m-hafnia, complex formed by a substitutional In impurity at the Hf site and a substitutional In impurity at the Hf site by HSE06 → E_bind for In_Hf⁰ + In_Hf⁰ → (In_Hf–In_Hf)⁰ (positive = bound) 1.28 eV, E_bind for In_Hf⁻¹ + In_Hf⁻¹ → (In_Hf–In_Hf)⁻² (positive = bound) -0.17 eV